Within HSE06 (partly with r2SCAN force constants) + T-matrix and Boltzmann transport, interstitial P in wurtzite GaN (P6₃mc, hexagonal) (neutral defect, S = 1/2, concentration 1 × 10²⁰ cm⁻³, directionally averaged) (remark: the same calculation in r2SCAN missed its lab check; leaves out scattering by the defect's spin or reorientation; from a small supercell, whose images affect the defect strongly) is found to have a k_L (T = 300 K, boundary scattering length 20 nm) of 14.8 W m-1 K-1, a k_L (T = 300 K, boundary scattering length 100 nm) of 29.9 W m-1 K-1 and a k_L (T = 300 K, boundary scattering length 1000 nm) of 54.4 W m-1 K-1.
Within PBEsol (partly with r2SCAN force constants) + T-matrix and Boltzmann transport, interstitial Si in bixbyite In₂O₃ (Ia3̄, cubic) (q = +4, without phonon-carrier scattering) (remark: the same calculation in r2SCAN missed its lab check on dopants that give free carriers; the defect's scattering is probably a little low; rough, as it's largely extrapolated to long waves) is found to have a lattice thermal conductivity at 300 K for a defect concentration of 1 × 10²¹ cm⁻³ of 3.93 W m-1 K-1.
Within r2SCAN + T-matrix and Boltzmann transport, Al on the Si site in beta-Si₃N₄ (neutral defect, S = 1/2, concentration 1 × 10²⁰ cm⁻³, directionally averaged) (remark: this method missed its lab check; leaves out scattering by the defect's spin or reorientation; this method makes the pure crystal's conductivity far too high; sensitive to a small gap between the defect's levels) is found to have a k_L (T = 300 K, boundary scattering length 20 nm) of 19.6 W m-1 K-1, a k_L (T = 300 K, boundary scattering length 100 nm) of 42.0 W m-1 K-1 and a k_L (T = 300 K, boundary scattering length 1000 nm) of 81.0 W m-1 K-1.
Within PBEsol (partly with r2SCAN force constants) + T-matrix and Boltzmann transport, Nb on the Si site in 4H-SiC (4H structure, k site of the Si sublattice, defect charge -1, 2 unpaired spins, scattering by free electrons and holes omitted, mean over crystal directions) (remark: the same calculation in r2SCAN missed its lab check on dopants that give free carriers; the defect's scattering is probably a little low; leaves out scattering by the defect's spin or reorientation; rough, as it's largely extrapolated to long waves; rough, as its electronic state depends on the k-points; sensitive to a small gap between the defect's levels) is found to have a lattice thermal conductivity at 300 K for a defect concentration of 1 × 10²¹ cm⁻³ of 55.2 W m-1 K-1.
Within r2SCAN + T-matrix and Boltzmann transport, interstitial F in alpha-Ga₂O₃ (charge state -1, free-carrier scattering neglected, defect concentration 1 × 10²⁰ cm⁻³, directionally averaged) (remark: this method missed its lab check on dopants that give free carriers; the defect's scattering is probably a little low) is found to have a lattice thermal conductivity κ_L at 300 K with the defect modeled as a massless force-constant perturbation of 15.4 W m-1 K-1.
Ta on the Ga site in zincblende GaAs (charge state +2, free-carrier scattering neglected, defect concentration 1 × 10²⁰ cm⁻³) was studied in HSE06 (partly with r2SCAN force constants) + T-matrix and Boltzmann transport (remark: the same calculation in r2SCAN missed its lab check on dopants that give free carriers; the defect's scattering is probably a little low; from a small supercell, whose images affect the defect strongly), where its k_L (T = 300 K, boundary scattering length 20 nm) equals 4.92 W m-1 K-1, its k_L (T = 300 K, boundary scattering length 100 nm) equals 8.74 W m-1 K-1 and its k_L (T = 300 K, boundary scattering length 1000 nm) equals 14.1 W m-1 K-1.
Within HSE06 (partly with r2SCAN force constants) + T-matrix and Boltzmann transport, W on Si's site in diamond cubic Si (Fd-3m) (charge -1, 1 unpaired electron, no free-carrier scattering, 1e20 defects/cm³) (remark: the same calculation in r2SCAN missed its lab check on dopants that give free carriers; leaves out scattering by the defect's spin or reorientation; from a small supercell, whose images affect the defect strongly; the force constants are rough) is found to have a k_L (T = 300 K, boundary scattering length 20 nm) of 12.7 W m-1 K-1, a k_L (T = 300 K, boundary scattering length 100 nm) of 22.9 W m-1 K-1 and a k_L (T = 300 K, boundary scattering length 1000 nm) of 32.2 W m-1 K-1.